Computed values

| Crystal | Case | Method | Remark | Result |
|---|---|---|---|---|
| pristine TiN (100) facet | surface Ti atom (bonded to 5 N, and to S of the adsorbate; level with the adsorbate-free surface's top heavy atom) beside reacted SOCl2 (split into OS (on Ti) and 2 × Cl (on Ti)), adsorbed at a surface density of 0.86 × 10¹⁴ per cm² | PBEsol ΔSCF on r²SCAN+rVV10 geometries | its lab check passed, but had no case like this; its calibration, in a metal, may not carry over; other products may be lower | Ti 2p3/2 BE (vs. E_F, one-point calibration to experiment) 454.94 eV |
| TiN(001)–amorphous SiO2–TiN(001) junction with O added at an areal density of 1.7 nm⁻² | Ti atom (bonded to 4 N at 2.08 to 2.12 Å; 2.1 Å from the defect's centre; 2.1 Å into the electrode from the electrode's other outer plane) at an N vacancy (4.2 Å into the electrode from the electrode's outer plane) in a stack | r²SCAN ΔSCF | atoms' shifts narrowly missed their lab check; one small model of the interface | Fermi-level-referenced Ti 2p3/2 binding energy (calibrated with one measured line) 454.46 eV; Ti 2p core-level shift (CLS) referenced to the mean binding energy within the electrode in the absence of the defect -0.64 eV |
| hydroxylated anatase TiO2(001) slab with 4.7 terminally bound OH per nm² of surface | surface Ti atom (bonded to 5 O, and to F of the adsorbate; 1.6 Å below the adsorbate-free surface's top heavy atom) beside intact adsorbed XeF2, adsorbed at a surface density of 0.78 × 10¹⁴ per cm² | r²SCAN ΔSCF on r²SCAN+rVV10 geometries | its lab check passed, but had no case like this; the real surface's full reconstruction is left out; its calibration, in a metal, may not carry over; at best metastable, as a reacted form is lower; less sure for a transition metal in a compound | Ti 2p3/2 core ionization energy (relative to the vacuum level of the surface with no adsorbate, calibrated using one experimental peak) 463.42 eV |
| clean C54 TiSi2(001) surface | Ti atom (bonded to 4 I, and to 2 Si and 2 Ti of the surface) of intact adsorbed TiI4, adsorbed at a surface density of 0.64 × 10¹⁴ per cm² | RPBE ΔSCF on r²SCAN+rVV10 geometries | its lab check passed, but had no case like this; the thin slab distorts; the surface is metastable, as it has a lower form; partly dissociated, with a bond stretched by over 18%; its calibration, in a metal, may not carry over; less sure for a transition metal in a compound | Ti 2p3/2 BE (vs. E_F, one-point calibration to experiment) 454.28 eV |
| uncovered (0001) face of titanium | surface Ti atom (bonded to 10 Ti, and to 2 C, 2 O and Mo of the adsorbate; 0.1 Å below the adsorbate-free surface's top heavy atom) beside reacted Mo(CO)6 (split into C4MoO4 (on Ti), C (on Ti), O (on Ti) and CO (on Ti)), adsorbed at a surface density of 0.84 × 10¹⁴ per cm² | r²SCAN ΔSCF on r²SCAN+rVV10 geometries | its lab check passed, but had no case like this; other products may be lower | Ti 2p3/2 BE (vs. E_F, one-point calibration to experiment) 453.82 eV; ΔBE(Ti 2p3/2) vs. the substrate peak 0.09 eV; initial-state term of ΔE_B(Ti 2p3/2) relative to the substrate line -0.07 eV; relaxation contribution to the Ti 2p3/2 chemical shift with respect to the substrate peak 0.16 eV |
| uncovered (111) face of iridium | Ti atom (bonded to 4 O, and to Ir of the surface) of intact adsorbed Ti(OMe)4, adsorbed at a surface density of 0.98 × 10¹⁴ per cm² | r²SCAN ΔSCF on r²SCAN+rVV10 geometries | its lab check passed, but had no case like this; its calibration, in a metal, may not carry over; less sure for a transition metal in a compound | Ti 2p3/2 BE (vs. E_F, one-point calibration to experiment) 455.50 eV |